First-principles data

ordered Si1.5Ge0.5C(100) surface [I-4m2], slab thickness = 9.8 Å by GGA-PBEsol → average nearest-neighbour interatomic distance 1.956 angstrom, vertical distance between the film's topmost and bottommost nuclei 9.582 angstrom, minimum nearest-neighbour distance 1.808 angstrom
ordered CdSe0.125S0.375Te0.5 [P3m1] by GGA-PBEsol → incompressibility 52 GPa